[r2SCAN+rVV10] a-SiO2 surface, OH coverage 4.1 nm⁻², reaction OH* + CF3COOH → O2CCF3* + H2O (surface group's replacement), periodic surface cell, 1.45 nm² (remark: one patch of a glass that a learned potential made): ΔZPE‡ (transition state minus adsorbed state) = -0.02 eV, change in the transition-state energy on including ZPE, versus separated reactants = 0.01 eV, zero-point vibrational contribution to ΔE_ads in the pre-reaction state = 0.04 eV, change in the reaction energy on including ZPE, for separated reactants going to separated products = -0.07 eV
[HSE06] substitutional N at the O site in amorphous InGaZnO4, mean over 6 sites with 1 In + 1 Ga + 1 Zn around the replaced O (remark: a learned potential made the glass; not checked against measurements, and a related check on crystals missed; a single hole may be bound too weakly): correlation energy U = 0.01 eV